Ir2PtNi in #123 was studied in DFT (r2SCAN), where its lattice parameter a equals 2.720 Å, its c-axis length equals 7.322 Å, its density equals 19.56 g cm⁻³ and its mean nearest-neighbor separation equals 2.595 Å.

Within mBEEF, Mg6MnAs2 in #189 (P-62m order with 42% unlike pairs) (remark: not the ground state) is found to have a magnetic moment of 0.41 μB/atom.

SnS2 in P-6m2 (on the lattice of MoS2) was studied in HSE06+D3(BJ), where its electronic density of states near the Fermi level (within about 0.2 eV) equals 0.196 states/eV per atom and its Fermi velocity averaged over the Fermi surface equals 3.627 10⁵ m/s.

Within HSE06+D3, ordered PtS1.6Se0.4 in #164 (at 1 GPa) is found to have a lattice parameter a of 3.567 Å, a c-axis length of 24.89 Å, a density of 8.418 g cm⁻³, a mean nearest-neighbor separation of 2.393 Å, a minimum first-shell distance around Pt of 2.375 Å and a largest Pt–ligand distance in the first coordination shell of 2.466 Å.

Within SevenNet-l3i5 (machine-learned potential), TiMoCo8Al2 in #156 is found to have a Hill-averaged shear modulus G_H of 50.72 GPa, a Young's modulus (Voigt–Reuss–Hill average) of 139.7 GPa, an elastic constant C11 of 294.4 GPa, an elastic constant C12 of 150.6 GPa, an elastic constant C13 of 133.9 GPa and an elastic constant C33 of 280.4 GPa.

SrTaNO2 in #26 was studied in TPSS, where its electron band mass equals 0.51 m_e.

Within rVV10, C4H6Cl10Si4 in #2 (at 4 GPa) is found to have a directional harmonic mean hole mass ⟨1/m_h*⟩⁻¹ of 1.556 m_e.

Co4PtNi in #187 was studied in DFT-PBEsol, where its magnetic moment equals 1.30 μB/atom.

Within hybrid DFT (HSE06), MgTi2C in #160 is found to have a lowest Γ-point phonon frequency excluding acoustic modes (imaginary reported as negative) of 114.5 cm-1.

Within DFT (r2SCAN), Cu4ZrSnS6 in #8 is found to have a formation energy of -0.69 eV per atom.

FeZn13 in C2/m (+1.2% biaxial strain in the (001) plane) was studied in DFT-PBEsol, where its electronic density of states near the Fermi level (within about 0.4 eV) equals 0.284 states/eV per atom and its mean biaxial stress (tension positive) equals 2.151 GPa.

Within hybrid DFT (HSE06), ordered FeSbSe0.75S0.25 in #1 (at 20 GPa) is found to have a theoretical smallest valence-to-conduction band gap at the same k-point of 1.708 eV.

MoMnIrGe in #216 (-2% uniaxial strain along [001]) was studied in DFT (r2SCAN) (remark: doubtful), where its axial stress under uniaxial loading (tensile positive) equals -4.475 GPa.

YMn2Co2 in #139 was studied in DFT-PBEsol (remark: doubtful), where its electronic density of states near the Fermi level (within about 0.4 eV) equals 0.951 states/eV per atom and its largest on-site spin moment equals 2.530 μ_B.

CsCNS in Pbcm was studied in DFT-PBEsol, where its density equals 3.072 g cm⁻³, its mean nearest-neighbor separation equals 1.810 Å, its lattice parameter a equals 6.991 Å, its lattice parameter b equals 7.003 Å, its c-axis length equals 8.436 Å and its average Cs-site bond length (4 nearest neighbors) equals 3.253 Å. As measured, CsCNS (orthorhombic, Pnma) has a density of 2.98 g/cm³.

Within DFT (r2SCAN), Cs2KVCl6 in #225 is found to have a volume per atom of 30.7 Å³/atom.

Within DFT (r2SCAN), Fe3Si2 in #166 (-2.25% biaxial strain in the (0001) plane) is found to have a theoretical band gap E_g of 0.00 eV.

SnPb2TeO4Br2 in Amm2 (+2.4% biaxial strain in the (100) plane, other dimensions held) was studied in r²SCAN+SOC, where its directional harmonic mean hole mass ⟨1/m_h*⟩⁻¹ equals 1.325 m_e, its strain-induced change in total energy equals 7.056 meV per atom and its mean biaxial stress (tension positive) equals 2.149 GPa.

GeSiO4 in Cm (Cm order with 50% unlike pairs) was studied in DFT-PBEsol, where its configurational energy relative to the ordered Cm structure containing 75% unlike pairs equals -0.808 meV per atom.

TiWRu3Co2Ni in #24 was studied in DFT-PBEsol, where its electronic density of states near the Fermi level (within about 0.4 eV) equals 0.987 states/eV per atom.

InAl5P2As4 in P3m1 (at 0.5 GPa) was studied in hybrid DFT (HSE06), where its lattice parameter a equals 4.002 Å, its c-axis length equals 19.66 Å, its density equals 3.722 g cm⁻³, its mean nearest-neighbor separation equals 2.426 Å, its minimum first-shell distance around As equals 2.433 Å and its largest As–ligand distance in the first coordination shell equals 2.619 Å.

Within SevenNet-0 (machine-learned potential), Mn4CoNi7Al4 in #215 is found to have a compression modulus of 152 GPa.

Within MS2, Mg6AgGa2 in #189 is found to have an electronic density of states near the Fermi level (within about 0.2 eV) of 0.371 states/eV per atom.

HfZrPtS6 in #156 (on the lattice of HfTiPtS6) was studied in HSEsol, where its theoretical band gap E_g equals 1.03 eV.

cadmium hafnate (CdHfO3) in #140 was studied in optPBE-vdW, where its volume per atom equals 13.1 Å³/atom.

Cu4I3Cl in P-43m (-0.5% biaxial strain in the (001) plane) was studied in GLLB-SC, where its directional harmonic mean hole mass ⟨1/m_h*⟩⁻¹ equals 0.477 m_e.

LuIBr in #11 was studied in HISS, where its theoretical band gap E_g equals 0.00 eV.

ZrRhPdPt in #47 was studied in DFT-PBEsol, where its S-wave velocity of the polycrystalline material equals 2.878 km s⁻¹ and its Debye temperature from elastic constants equals 383.9 K.

Within hybrid DFT (HSE06), Sr2Pd3ZnGa4 in #115 is found to have an electronic density of states near the Fermi level (within about 0.2 eV) of 0.443 states/eV per atom.

Within DFT (r2SCAN), TiCo4Cu in #216 (remark: doubtful) is found to have a magnetic moment of 0.93 μB/atom.

Within PET-OMAD-S (machine-learned potential), ordered In0.6Ga0.4P0.2As0.8 in #8 is found to have a volume per atom of 25.4 Å³/atom.

Within DFT (r2SCAN), wurtzite mercury(II) sulfide is found to have an elastic constant C44 of 12.26 GPa, a Hill-averaged Poisson ratio of 0.384, a v_L (polycrystal) of 3.241 km s⁻¹, a S-wave velocity of the polycrystalline material of 1.409 km s⁻¹ and a Debye temperature from elastic constants of 159.5 K. In the lab, HgS (cinnabar, P3121) shows a longitudinal speed of sound of 2.4 km/s and a transverse speed of sound of 1.27 km/s. In the lab, HgS (phase not stated) shows a Debye temperature of 152 K (calorimetric, extrapolated to 0 K).